Simulation summary

ordered Ru2PdNiSi3.5Ge0.5 [Cm, monoclinic] by GAM (remark: doubtful: it includes the strain energy of another functional's geometry) → energy of mixing from Ru2PdNiGe4 and Ru2PdNiSi4 in the Pm structure 10.81 meV/atom
ordered Ru2PdNiSi2.5Ge1.5 [Cm, monoclinic] by WC (remark: doubtful: it includes the strain energy of another functional's geometry) → energy of mixing from Ru2PdNiGe4 and Ru2PdNiSi4 in the Pm structure 12.33 meV/atom